Task: estimate the DFT-HSE06 result for the (110) surface of Ti2MoFe [P4/mmm] (8.5 Å film) (remark: doubtful: it includes the strain energy of another functional's geometry).
Answer: surface energy γ 2.76 J/m2